Computed values

| crystal | functional | result |
|---|---|---|
| Fd-3m TiW(110) [bcc (110)] on Fm-3m KBr(100), fit 2 | r2SCAN+rVV10 | smallest cross-interface atomic separation 2.72 angstrom; potential step due to the interface dipole 2.72 eV |
| Fm-3m RbF(100) on I41/a SrZnF4(001) | r2SCAN+rVV10 | ideal work of separation (W<sub>sep</sub>) 0.594 J/m2; smallest cross-interface atomic separation 2.43 angstrom; potential step due to the interface dipole -1.83 eV |